{"compound": "tungsten disilicide", "space_group": "I4/mmm", "system": "Ru impurity, element-rich limits at μi = μi(pure element) or where a vacancy formation energy reaches zero, other compounds neglected", "method": "RPBE on r2SCAN geometries", "remark": "the same calculation in r2SCAN missed its lab check; may not be converged with the cell's size; this route is in doubt", "equilibrium activation energy Q for diffusion via W vacancies in the W-rich limit, measured from its lowest-energy site [eV]": 9.02, "equilibrium activation energy for diffusion by the W vacancy mechanism, relative to its most stable site (Si-rich limit) [eV]": 8.11}
{"compound": "platinum", "space_group": "Fm-3m", "system": "Cd substituting for Pt at the unstable stacking fault for 1/6[11-2] slip on (111)", "method": "PBEsol on r2SCAN geometries", "remark": "not checked against measurements", "segregation energy at the site closest to the fault plane (negative = bound) [eV]": -0.106}